Simulation summary

Within DFT (PBEsol), Ti2CrCN2 (Fmm2) (at 4 GPa) is found to have a net spin moment of 0.0 Bohr magnetons per atom.